DFT results

Task: estimate the LAK on r2SCAN geometries result for a Ga atom (bonded to 5 O at 1.85 to 2.08 Å) in a-In-Ga-O (cation ratio In:Ga = 1:2) (non-defective cell, melt-quench realization 4) (remark: such values missed their lab check; a learned potential made the glass).
Answer: C_Q(⁷¹Ga) -11.5 MHz

Task: estimate the LAK on r2SCAN geometries result for a Ga atom (bonded to 4 O at 1.81 to 1.92 Å) (the lower in coupling of 2 such) in amorphous InGaZnO_x (In/Ga/Zn molar ratio 2/3/1) (non-defective cell, melt-quench realization 8) (remark: such values missed their lab check; a learned potential made the glass).
Answer: C_Q(⁷¹Ga) 22.4 MHz

Q: What does LAK on r2SCAN geometries give for a Ga atom (bonded to 4 O and 1 H; to 4 O without the defect; 1.72 Å from the defect) at interstitial H (charge -1; as H on metal; nearest metals Ga at 1.6 Å, Ga at 1.7 Å, Ga at 2.7 Å, Ga at 3.1 Å and Ga at 3.1 Å) in a-In-Ga-O (cation ratio In:Ga = 1:5) (remark: such values missed their lab check; a learned potential made the glass; usually not the lowest form at this charge)?
A: The C_Q(⁷¹Ga) is -5.7 MHz.

Q: What does HSE06 on r2SCAN geometries give for a Ga atom (neighbours O at 1.87, 1.88, 1.89 and 2.09 Å; H at 1.63 Å; nearest metal Ga at 2.65 Å; 1.63 Å from the defect) at an O vacancy holding one H (charge -1; as H on metal; the missing O was bonded to 2 Ga and 2 Zn; nearest metals Zn at 1.6 Å, Ga at 1.8 Å, Ga at 2.1 Å, Zn at 2.2 Å and Ga at 3.2 Å) in a-Ga-Zn-O (cation ratio Ga:Zn = 5:1) (remark: such values missed their lab check; a learned potential made the glass; metals trap two of the electrons)?
A: The C_Q(⁷¹Ga) is -12.2 MHz and the asymmetry parameter η of the electric field gradient tensor is 0.56.

Q: What does LAK on r2SCAN geometries give for a Ga atom (bonded to 4 O; 2.95 Å from the defect) at an O vacancy with one H 2.6 Å away (charge -1; as H on metal; the missing O was bonded to 3 In; the metals nearest to the vacant site are In at 1.6 Å, In at 2.2 Å, In at 2.5 Å, In at 2.8 Å and Ga at 3.0 Å) in a-In-Ga-O (cation ratio In:Ga = 3:1) (remark: such values missed their lab check; a learned potential made the glass; it may ionize in a larger cell; metals trap two of the electrons, and in HSE06 such forms are almost never as stable as charge +1; the sign means little, as η is near 1)?
A: The C_Q(⁷¹Ga) is 8.8 MHz.

Task: estimate the LAK on r2SCAN geometries result for a Ga atom (bonded to 4 O; 3.08 Å from the defect) at an O vacancy holding two H (charge 0; as two H on metals; the missing O was bonded to 2 Ga and 2 Zn; nearest metals Zn at 1.7 Å, Ga at 2.0 Å, Ga at 2.2 Å, Zn at 2.4 Å and Zn at 3.5 Å) in amorphous Ga-Zn oxide (Ga:Zn = 2:1) (remark: such values missed their lab check; a learned potential made the glass).
Answer: C_Q(⁷¹Ga) -9.4 MHz

Task: estimate the LAK on r2SCAN geometries result for a Ga atom (bonded to 4 O at 1.79 to 1.89 Å) (the higher in coupling of 2 such) in amorphous Ga2O3 (non-defective cell, melt-quench realization 6) (remark: such values missed their lab check; a learned potential made the glass).
Answer: C_Q(⁷¹Ga) 11.8 MHz

Q: What does LAK on r2SCAN geometries give for a Ga atom (bonded to 4 O; 3.42 Å from the defect) at interstitial H (charge +1; as a hydroxyl; nearest metals Ga at 2.4 Å, Zn at 2.4 Å, Ga at 2.7 Å, Ga at 2.7 Å and Zn at 2.9 Å) in amorphous Ga-Zn oxide (Ga:Zn = 1:1) (remark: such values missed their lab check; a learned potential made the glass; includes a lasting rearrangement of the glass)?
A: The C_Q(⁷¹Ga) is 22.6 MHz.